DFT results

Task: estimate the GGA-PBEsol result for the (210) surface of RhBe (space group Pm-3m).
Answer: work function 4.7 eV

Task: estimate the r²SCAN result for a (102) slab of AlInPd2 (space group P4/mmm).
Answer: work function 4.6 eV